DFT results

We ran HSE06 on the (Li_Zn–N_O) defect complex in InGaZnO₄ (#10) (Ga and Zn ordered in rows, charge -1, spin 1/2, on the O site with 2 Ga and 2 Zn at a mean 2.03 Å, about Cs symmetry, nucleus: O with 1 Zn at 2.05 Å and 3 In at 2.15 Å, 2.9 Å from the atom with the most spin) and found that its isotropic ¹⁷O hyperfine coupling a is -8.01 MHz, its axial ¹⁷O hyperfine coupling b (A∥ = a + 2b) is -3.40 MHz, its quadrupole coupling eQVzz/h of ¹⁷O is 0.90 MHz, its field-gradient asymmetry η is 0.04, its net spin on the atom (in its Voronoi cell) is 0.017 electrons and its net s spin on the atom (in its PAW sphere) is 0.001 electrons.

When Al on the Si sublattice at the Σ5 (310)[001] symmetric tilt GB of NiSi₂ with the fluorite structure (most open Si substitutional site, solute coverage 1/0.92 nm⁻²) is calculated with r2SCAN (remark: not checked against measurements), the segregation energy from a substitutional site in bulk NiSi2 (negative if bound) is 0.93 eV.

When the gas-phase reaction Al(CH3CH(CH2)CH3)2(CH3) → Al(CH3CH(CH2)CH3)(CH3)2 + CH3CHCH2 is calculated with transition-state theory on PBE0-D3(BJ) with Lindemann falloff (remark: the same calculation in ωB97M-V missed its lab check on main-group rates), the log10 of the rate constant in s⁻¹ (300 °C, in 100 Pa of N2) is -0.6.

We ran scalar-relativistic r²SCAN on a pair of neutral F and Cs atoms in vacuum (spin-polarized (unrestricted), lowest state found) and found that its net number of unpaired spins (0.5 Å apart) is 2, its net number of unpaired spins (0.6 Å apart) is 0.00, its net number of unpaired spins (0.7 Å apart) is 0.00, its net number of unpaired spins (0.8 Å apart) is 0.00, its net number of unpaired spins (0.9 Å apart) is 0.00 and its net number of unpaired spins (1 Å apart) is 0.00.

We ran r2SCAN on polar Pca2₁ Hf₀.₅Zr₀.₅O₂ containing Sr on 6.25% of cation sites together with compensating O-site vacancies on 3.12% of O sites ((111) layer strained biaxially by +2%, random alloy modelled by a single Hf₁₅Zr₁₅Sr₂O₆₂ SQS, no domain walls, long axis as 1 and polarization direction as 3, fluorite taken as the nonpolar reference) (remark: not checked against measurements; the polar phase is strongly distorted) and found that its elastic constant C44 is 70 GPa, its elastic constant C55 is 38 GPa and its elastic constant C66 is 51 GPa.

We ran RPBE//r²SCAN+rVV10 on the etch step Br2(g) → Br (near the surface, with no covalent bond to it) + Br (on its neighbour Si), with none of the surface's bonds parted, where Br isn't free, but shares its unpaired electron with Br, 2.9 Å away (the first reaction of Br2 near the Si-Si back bond of (*Si)2(*SiBr)SiBr) on Si(100)-(2×1), with one Br on each dimer atom (1.18 nm² cell) (remark: not checked against measurements; a structure isn't fully relaxed) and found that its reaction energy (from the separated reactants to the product) is 2.19 eV.

When a Zn atom (bonded to 4 O; 3.29 Å from the defect) at interstitial H (charge -1; as a hydroxyl; nearest metals In at 2.3 Å, In at 2.7 Å, Zn at 2.8 Å, In at 2.8 Å and Zn at 3.0 Å) in amorphous In-Zn oxide (In:Zn = 1:1) is calculated with r2SCAN (remark: such values missed their lab check; a learned potential made the glass; it may ionize in a larger cell; metals trap two of the electrons, and in HSE06 such forms are almost never as stable as charge +1; includes a lasting rearrangement of the glass), the quadrupole coupling C_Q of ⁶⁷Zn is 16.4 MHz and the field-gradient asymmetry η is 0.71.

When the reaction [C4H10O3P]H* + Hf(NEtMe)4 → [C4H10O3P]Hf(NEtMe)3* + HNEtMe (Hf(NEtMe)4 = tetrakis(ethylmethylamido)hafnium) at a full inhibitor layer of butylphosphonic acid (bound by BuPO3H2 → PC4H10O3* + ½ H2; 5.7 per nm²), less one molecule per cell, on Ru(0001) (clean surface) (A = 1.57 nm², P = 10 Pa) is calculated with transition-state theory on rev-vdW-DF2//r²SCAN+rVV10 (remark: not checked against measurements; a chelated product may be lower; a higher saddle may lie on the way; a product has no bond to the surface, and might desorb; from a constrained structure, not a true saddle; the reference layer relaxed to a lower form; the separated products may be too high; with estimated vibrations), the log10 of the net rate per site in s⁻¹, ignoring competing reactions (150 °C) is -25.3, the log10 of the net rate per site in s⁻¹, ignoring competing reactions (250 °C) is -21.8 and the log10 of the net rate per site in s⁻¹, ignoring competing reactions (350 °C) is -19.4.

When Cl on O's site in amorphous Ga-Zn oxide (Ga:Zn = 1:2) (at an O site originally bonded to Ga at 1.89 Å, Zn at 1.96 Å, Zn at 2.01 Å, Zn at 2.02 Å, Fermi level at the conduction band minimum, against ½Cl2 and ½O2) is calculated with HISS (remark: a learned potential made the glass; not checked against measurements; one site in one model; the ion has left its site, so it's more like an interstitial near a neutral vacancy; includes a lasting rearrangement of the glass), the formation energy (charge -1) is 2.44 eV.

We ran collision-limit rate theory on CCSD(T)//ωB97X-D3(BJ) on the vapor-phase reaction of allyl(cyclopentadienyl)nickel with AlH(CH₃)₂ yielding cyclopentadienylnickel hydride and Al(CH₂CHCH₂)(CH₃)₂ (remark: not checked against measurements; no saddle was found, and the real rate may be far lower; a large T1 diagnostic; needs a change of spin, so may be far slower) and found that its log10 of an upper bound on the rate constant in cm³ molecule⁻¹ s⁻¹ (100 °C, triplet path, high-pressure limit) is -28.9, its log10 of an upper bound on the rate constant in cm³ molecule⁻¹ s⁻¹ (200 °C, triplet path, high-pressure limit) is -24.3, its log10 of an upper bound on the rate constant in cm³ molecule⁻¹ s⁻¹ (300 °C, triplet path, high-pressure limit) is -21.3 and its log10 of an upper bound on the rate constant in cm³ molecule⁻¹ s⁻¹ (400 °C, triplet path, high-pressure limit) is -19.2.

We ran rev-vdW-DF2//r²SCAN+rVV10 on an inhibitor layer of (dimethylamino)trimethylsilane (bound by SiMe3(NMe2) + H* → SiC3H9* + C2H7N) on hydroxylated m-ZrO₂(-111) with 4.5 × 10¹⁴ bridging OH/cm² (1.33 nm² supercell) (remark: r2SCAN+rVV10 missed its lab check on layers' densities and losses) and found that its reaction energy per added molecule (from 0 to 0.8 per nm²) is -0.87 eV, its reaction energy per added molecule (from 0.8 to 1.5 per nm²) is -0.92 eV, its reaction energy per added molecule (from 1.5 to 2.3 per nm²) is -0.99 eV, its reaction energy per added molecule (from 2.3 to 3 per nm²) is -0.78 eV and its reaction energy per added molecule (from 3 to 3.8 per nm²) is 1.00 eV.

When the reaction Hf(NMe2)4 → C8H23HfN4* + H* (by C-H scission, with the H going to the surface's O; Hf(NMe2)4 = tetrakis(dimethylamido)hafnium) on O-precovered Mo(110) (θ = 0.5 ML, threefold hollows, 2×1 structure) (A = 1.12 nm², P = 10 Pa) is calculated with transition-state theory on rev-vdW-DF2//r²SCAN+rVV10 (remark: this method missed its lab check on sticking probabilities; crowded by its periodic images; other bonds change too; the adsorbed molecule has a nearly broken bond; with estimated vibrations), the log10 of the rate constant of the reaction from the adsorbed state in s⁻¹ (250 °C) is 0.0.

When gaseous HfCl3(NC4H8) (name: trichloro(pyrrolidino)hafnium) is calculated with ωB97M-V//ωB97X-D3(BJ), the N 2p share of the orbital emptied by vertical ionization is 63 %, the H 1s share of the orbital emptied by vertical ionization is 11 %, the Hf 5d share of the orbital emptied by vertical ionization is 9 %, the C 2p share of the orbital emptied by vertical ionization is 7 %, the Cl 3p share of the orbital emptied by vertical ionization is 6 % and the root-mean-square radius of the orbital emptied by vertical ionization is 1.7 Å.

We ran PBEsol on Gd-doped layered hexagonal AlN (16.7% of cation sites, layers held flat) (Al₄₀Gd₈N₄₈ SQS supercell, one configuration, coherent with wurtzite (0001) at 0% biaxial strain) (remark: not checked against measurements) and found that its energy relative to the wurtzite film is 387.2 meV per formula unit.

We ran HSE06 on r²SCAN geometries on InGaZnO4 (R3m) with Ti on 11.1% of the Ga sites (1.4×10²¹ cm⁻³) (crystal with Ga and Zn in separate layers, periodic array of neutral dopants, at the undoped r2SCAN lattice, no spin-orbit coupling) (remark: this method missed its lab check) and found that its calculated change in the band gap (undoped host with as many electrons in jellium) is -0.130 eV, its rise of the absorption edge (undoped host with as many electrons in jellium) is 1.257 eV, its optical effective mass (undoped host with as many electrons in jellium) is 0.443 m_e and its unscreened plasma energy (undoped host with as many electrons in jellium) is 2.06 eV.

We ran rev-vdW-DF2 on the reaction SiHBr2* → SiHBr* + Br* on Si-terminated tetragonal WSi2(112) (remark: this method missed its lab check; no saddle, as the path falls straight to the products; the top lies below the separated reactants or products) and found that its energy of the proposed path's top above the adsorbed reactant is -0.08 eV.

When the gas-phase ion-pair formation e⁻ + SeEtCl → SeCl⁻ + C2H5⁺ + e⁻ is calculated with r²SCAN-D4//ωB97X-D3(BJ) (remark: not checked against measurements), the thermochemical threshold energy at 0 K is 8.34 eV.

When Siᵢ in TiSi₂ (#70) (a shortest, b intermediate, c longest) is calculated with r2SCAN (remark: this method missed its lab check on diffusion in compounds), the migration barrier (along a) is 0.03 eV, the activation energy of diffusion, formation plus migration (along a, stoichiometric crystal at 300 °C) is 2.37 eV, the migration barrier (along b) is 0.39 eV, the activation energy of diffusion, formation plus migration (along b, stoichiometric crystal at 300 °C) is 2.73 eV, the migration barrier (along c) is 0.39 eV and the activation energy of diffusion, formation plus migration (along c, stoichiometric crystal at 300 °C) is 2.73 eV.

We ran LC-ωPBE-D3(BJ)/SMD//B3LYP-D4 on the aqueous reaction H11N5Si3 (SMILES N[Si]1(N)N[SiH2]N[SiH2]N1) + H2O → Si(OH)(NH2)2(NHSiH2NHSiH2NH2) (1 molar in pure water, molecules treated as undissociated, explicit solvent omitted) (remark: checked against only a few measurements) and found that its Gibbs energy of reaction at 25 °C is -26.7 kJ/mol.

When the tantalum (110) surface with a quarter of its top-layer atoms replaced by bismuth is calculated with r²SCAN+rVV10 (remark: the added element's arrangement is assumed), the d-band centre of top-layer Ta relative to the Fermi level is 1.09 eV.

We ran rev-vdW-DF2 on H₂* on Ni/Si-terminated NiSi(111) and found that its H-H bond length within the adsorbate is 0.75 Å.

When N₂* → 2 N* on F-precovered Rh(111) (11.9 F/nm²) (surface cell area 1.01 nm²) is calculated with RPBE//rev-vdW-DF2 (remark: the layer rearranges into a higher form than its reference, and a lower one may exist), the reverse activation barrier from the separately adsorbed products is 3.62 eV, the energy of the transition state relative to the gas-phase reactant is 5.39 eV and the energy of the transition state less that on the clean surface, both relative to the gas is 3.01 eV.

When CaPtAl (#62) (structure optimized with r2SCAN, axes chosen so that c > a > b) is calculated with PBEsol, the mean Fermi velocity is 5.47 ×10⁵ m/s.

When t-HfO₂:Al (P42/nmc) with 6.25% Al on the cation sublattice and 1.56% charge-compensating V_O on the O sublattice (coherent with the (111) plane of the polar phase at 0% biaxial strain, in its own most stable orientation, one SQS supercell (Hf₃₀Al₂O₆₃)) is calculated with r²SCAN+rVV10 (remark: not checked against measurements; the tetragonal cell is distorted, and is tetragonal only on average), the shortest edge of the pseudocubic cell is 5.044 Å, the middle edge of the pseudocubic cell is 5.050 Å and the longest edge of the pseudocubic cell is 5.195 Å.

When an ordered monolayer of the thiol C11H22S (R-SH → RS* + ½ H2, R = undec-10-enyl) on adsorbate-free W(110) surface (3.54 × 10¹⁴ molecules/cm², 1 per cell) is calculated with r²SCAN+rVV10 on rev-vdW-DF2 geometries (remark: not checked against measurements), the reaction energy per molecule (from the uncoated surface and the gas, negative if favourable) is -3.47 eV and the work function of the uncoated surface is 5.01 eV.

When an O vacancy (charge +1; the missing O was bonded to 2 In and 2 Ga; nearest metals In at 1.8 Å, Ga at 2.0 Å, In at 2.3 Å, Ga at 2.8 Å and Ga at 3.4 Å) in amorphous In-Ga oxide (In:Ga = 2:1) is calculated with LAK on r²SCAN geometries (remark: not checked against measurements; a learned potential made the glass; it may ionize in a larger cell; this form is never the stable one in HSE06), the standard deviation of the whole ESR pattern from In, Ga and H hyperfine splittings is 305.0 mT, the standard deviation of the whole ESR pattern from In, Ga and H hyperfine splittings (without the nucleus that adds most) is 42.2 mT and the participation ratio of the spin (as a share of a cell of about 180 atoms) is 0.054.

We ran HSE06 on the (Vac_Ga–Hᵢ) defect complex in zinc-blende GaAs (#216) (q = -1, S = 1/2, approximate Cs symmetry) (remark: probably depends on the cell's size) and found that its net spin on all the As atoms is 0.85 electrons, its net spin on all the Ga atoms is 0.14 electrons and its net spin on all the H atoms is 0.02 electrons.

When the gas-phase reaction Hf(tBu)Cl3 → HfCl3 + tBu is calculated with a collision-limit estimate on PBE0-D3(BJ) (remark: not checked against measurements), the log10 of an upper bound on the high-pressure rate constant in s⁻¹ (200 °C) is -9.5, the log10 of an upper bound on the high-pressure rate constant in s⁻¹ (300 °C) is -4.5 and the log10 of an upper bound on the high-pressure rate constant in s⁻¹ (400 °C) is -0.9.

When LaCl₂⁺ formation from gas-phase LaCl₂I (e⁻ + LaCl₂I → LaCl₂⁺ + I + 2e⁻) is calculated with CCSD(T)//ωB97X-D3(BJ) (remark: not checked against measurements; includes a large, rough spin-orbit shift), the thermochemical threshold energy at 0 K is 9.75 eV.

When the gas-phase reaction ZrF3(OH) → ZrF2(OH) + F is calculated with ωB97M(2)//PBE0-D3(BJ) (remark: not checked against measurements), the bond dissociation enthalpy at 298 K is 647.2 kJ/mol.

We ran r2SCAN on P-4m2 Si₃Ge with 3.8×10²⁰ Al atoms/cm³ occupying 3.12% of the Ge positions (periodically doped ordered alloy, neutral impurities, r2SCAN cell parameters from before doping) (remark: not checked against measurements) and found that its change from spin-orbit coupling in the Fermi level's depth in the band (undoped host with as many holes in rigid bands) is 0.036 eV.

We ran r2SCAN on rock salt AlN with Cr on 16.7% of the cation sites (stress-free, one quasi-random Al40Cr8N48 cell) (remark: not checked against measurements; an electronic state is unsure) and found that its lattice constant a is 4.064 Å.